Calculated properties

r2SCAN meta-GGA run on AlOs (Pm-3m), B trapped at a vacancy of Al, B next to 8 Os and 6 Al finished: shortest B-Os interatomic distance = 2.44 Å, shortest B-Al interatomic distance = 3.08 Å, B–vacancy distance (vacancy on the nearest ideal Al site) = 0.00 Å